Simulation summary

| crystal | symmetry | system | method | remark | result |
|---|---|---|---|---|---|
| AgBi2InS5 | Cmc21 | Pb on Bi's site, site 4a at 0 0.35 0.28 | r2SCAN with HSE06 band edges | further charges may be stable | transition level above valence band (+1/-1) 0.02 eV; transition level below conduction band (+1/-1) 1.84 eV |
| low quartz (silicon(IV) oxide) | - | complex of interstitial Li and a Si vacancy | r2SCAN | the host may rearrange around v_Si–Li_i(+1); the host may rearrange around v_Si–Li_i(0) | transition level above valence band (+1/0) 0.88 eV |